1. Ba2Bi2O2Se3 [C2/m]: DFT-r2SCAN (remark: doubtful) mean electron mass 0.38 electron masses
2. Sr$_2$CoZnO$_2$Se$_2$ [P3m1, #156]: DFT-r2SCAN (remark: not the ground state) mean electron mass 2.10 electron masses
3. Y$_2$TaNbO$_8$ [P2, #3]: DFT-PBEsol mean electron mass 2.73 electron masses
4. SrMgO2 [P4/mmm]: DFT-r2SCAN mean electron mass 0.31 electron masses